First-principles data

## 2H-aluminium nitride, Ca-Sc pair (CaAl–ScAl), charge +1, spin 1, about Cs symmetry, nucleus: N with 3 Al at 1.90 to 1.94 Å and 1 Ca at 2.22 Å, with the most spin, mean of 2 alike
DFT-HSE06 results
integrated p spin density inside the atomic PAW sphere: 0.494 electrons

## periclase (magnesium monoxide), Ga-Li pair (GaMg–LiMg), charge -1, spin 1/2, about C2v symmetry, nucleus: O with 1 Ga at 2.03 Å, 4 Mg at 2.07 to 2.10 Å and 1 Li at 2.21 Å, 2.03 Å from the atom with the most spin, mean of 2 alike
DFT-HSE06 results
remark: this charge is never the stable one
integrated p spin density inside the atomic PAW sphere: 0.046 electrons

## monoclinic zirconium(IV) oxide (space group P21/c), Pd substitutional on Zr (PdZr), charge +2, spin 1, about C1 symmetry, nucleus: O with 3 Zr at 2.03 to 2.22 Å, 2.72 Å from the atom with the most spin
DFT-HSE06 results
remark: a lower, rearranged state exists
integrated p spin density inside the atomic PAW sphere: 0.053 electrons

## sinoite (disilicon dinitride oxide), B-P pair (BSi–PSi), charge -1, spin 1/2, about C1 symmetry, nucleus: N with 1 B at 1.59 Å, 1 P at 1.68 Å and 1 Si at 1.74 Å, 1.68 Å from the atom with the most spin
DFT-HSE06 results
remark: this charge is never the stable one
integrated p spin density inside the atomic PAW sphere: 0.066 electrons

## monoclinic HfO2 (space group P21/c), Os on Hf's site, charge +2, spin 1, about C1 symmetry, nucleus: O with 1 Os at 2.09 Å, 3 Hf at 2.22 to 2.30 Å and 2 O at 2.38 to 2.39 Å, 2.09 Å from the atom with the most spin
DFT-HSE06 results
integrated p spin density inside the atomic PAW sphere: -0.013 electrons

## α-aluminum(III) oxide, F-Ge pair (FO–GeAl), charge -1, spin 1/2, about C1 symmetry, nucleus: O with 3 Al at 1.77 to 1.87 Å, 2.72 Å from the atom with the most spin
DFT-HSE06 results
remark: this charge is never the stable one
integrated p spin density inside the atomic PAW sphere: 0.022 electrons

## cubic yttrium sesquioxide (space group Ia-3), Ca-F pair (CaY–FO), charge +1, spin 1/2, on the Y site with 6 O at a mean 2.28 Å, about C1 symmetry, nucleus: O with 4 Y at 2.22 to 2.38 Å, 2.97 Å from the atom with the most spin
DFT-HSE06 results
integrated p spin density inside the atomic PAW sphere: 0.044 electrons

## β-gallium sesquioxide, Mg-S pair (MgGa–SO), charge 0, spin 1/2, on the O site with 3 Ga at a mean 1.91 Å and the Ga site with 6 O at a mean 2.00 Å, about C1 symmetry, nucleus: O with 3 Ga at 1.88 to 2.04 Å, 2.49 Å from the atom with the most spin
DFT-HSE06 results
remark: this charge is never the stable one
integrated p spin density inside the atomic PAW sphere: 0.225 electrons

## α-quartz germanium(IV) oxide, N-N pair (NO–NO), charge -1, spin 1/2, about C1 symmetry, nucleus: N with 2 Ge at 1.81 Å, part of the defect and with the most spin
DFT-HSE06 results
remark: this charge is never the stable one
integrated p spin density inside the atomic PAW sphere: 0.546 electrons

## alpha-quartz silicon(IV) oxide (space group P3221), C-Na pair (C(O)–Na(i)), charge 0, spin 1/2, about C1 symmetry, nucleus: O with 2 Si at 1.61 to 1.62 Å, 2.79 Å from the atom with the most spin
DFT-HSE06 results
integrated p spin density inside the atomic PAW sphere: 0.022 electrons

## antiferrodistortive strontium titanium trioxide, Al-F pair (AlTi–FO), charge +1, spin 1/2, on the O site with 4 Sr and 2 Ti at a mean 2.49 Å, about C1 symmetry, nucleus: O with 1 Al at 1.87 Å, 1 Ti at 2.18 Å and 3 Sr at 2.72 to 2.82 Å, with the most spin, mean of 2 alike
DFT-HSE06 results
remark: some of the distortion may be the host's own
integrated p spin density inside the atomic PAW sphere: 0.391 electrons

## hafnium zirconate (space group Pc), C-Y pair (CO–YZr), polar orthorhombic phase, Hf and Zr in alternate (001) planes, charge 0, spin 1/2, on the O site with 2 Hf and 1 Zr at a mean 2.11 Å, about C1 symmetry, nucleus: O with 1 C at 1.42 Å, 2 Hf at 2.10 to 2.88 Å and 1 Zr at 2.19 Å, 1.42 Å from the atom with the most spin
DFT-HSE06 results
remark: this charge is never the stable one
integrated p spin density inside the atomic PAW sphere: 0.100 electrons

## C (space group Fd-3m), Al on C's site next to N on C's site, charge -1, spin 1/2, about Cs symmetry, nucleus: N with 2 C at 1.41 Å and 1 Al at 1.71 Å, part of the defect, 1.99 Å from the atom with the most spin
DFT-HSE06 results
integrated p spin density inside the atomic PAW sphere: 0.142 electrons

## tetragonal zirconium(IV) silicate (space group I41/amd), La-La pair (LaZr–LaZr), charge -1, spin 1/2, about Cs symmetry, nucleus: O with 1 Si at 1.60 Å, 1 Zr at 2.14 Å and 1 La at 2.53 Å, 2.44 Å from the atom with the most spin
DFT-HSE06 results
integrated p spin density inside the atomic PAW sphere: 0.166 electrons

## h-boron nitride (space group P63/mmc), Al-vacancy pair (AlB–VN), at the measured lattice, charge 0, spin 1/2, about C2 symmetry, nucleus: N with 3 B at 1.43 to 1.47 Å, 1.43 Å from the atom with the most spin, mean of 2 alike
DFT-HSE06 results
integrated p spin density inside the atomic PAW sphere: 0.018 electrons

## wurtzite ZnO (space group P63mc), Ag on Zn's site next to Li on Zn's site, charge 0, spin 1, about Cs symmetry, nucleus: O with 3 Zn at 2.01 to 2.02 Å and 1 Ag at 2.10 Å, 2.1 Å from the atom with the most spin
DFT-HSE06 results
integrated p spin density inside the atomic PAW sphere: 0.345 electrons

## bixbyite diindium trioxide (space group Ia-3), Al-Zn pair (AlIn–ZnIn), charge 0, spin 1/2, on the In site with 6 O at a mean 2.18 Å and the In site with 6 O at a mean 2.19 Å, about C1 symmetry, nucleus: O with 1 Al at 1.91 Å and 2 In at 2.21 to 2.23 Å, 2.61 Å from the atom with the most spin
DFT-HSE06 results
remark: a lower, rearranged state exists
integrated p spin density inside the atomic PAW sphere: 0.096 electrons